Simulation summary

formula  symmetry  system  method  remark  lowest ω_opt(Γ) (< 0 if imaginary) [cm^-1]
InS  P63/mmc  -  LDA  -  24.33
strontium titanium niobium oxide (Sr2TiNbO6)  P4/mmm  -  MACE-MPA-0 (machine-learned potential)  -  -71.07
WRe intermetallic  Cmmm  biaxially strained by -2% in the (100) plane  GGA-PBEsol  doubtful: differences from other cells or methods may come from unequal k-meshes, smearings or other settings  112.5
niobium arsenide (NbAs)  I4_1md  keeping the NbP lattice  PET-OMAD-S (machine-learned potential)  -  159.0
RbSrBr2I  P4/mmm  -  PBE+SOC  -  -37.20
ScInSn intermetallic  F-43m  -  r²SCAN  -  95.59
GaAlNP  P3m1  uniaxial ε_[0001] = +3%, ε⊥ = 0  LDA  -  124.9
wurtzite SiGe  P6_3mc  (0001) biaxial strain, ε∥ = -2.4%, ε⊥ = 0  Tersoff (force field)  -  130.3